Computed values

[HSE06@PBE] orthorhombic barium dihydride (1 0 0), 9.9 Å thick layer: ionization energy = 5.44 eV
[rVV10] Mo4Se3Te5 (Cm, no. 8): lattice constant a = 28.48 Å, lattice constant b = 3.507 Å, lattice constant c = 6.067 Å, β of the conventional cell = 101.5 °
[r²SCAN] LiMnF3 (R-3, no. 148): largest spin moment on one atom = 4.596 μB
[PBE+D3(BJ)] InGaSe2 (R3m, no. 160), Cd at the Ga position, site fraction 1/7: substitution energy = 0.64 eV